Compound	System	Functional	Remark	Nuclear quadrupole coupling constant C_Q of ⁷¹Ga [MHz]
amorphous InGaZnO4 cooled from the melt at 270 K/ps	Ga atom (bonded to 4 O at 1.82 to 1.89 Å) (the lower in coupling of 2 such), pristine, quenched model 8	HSE06 on r²SCAN geometries	such values missed their lab check; a learned potential made the glass	12.7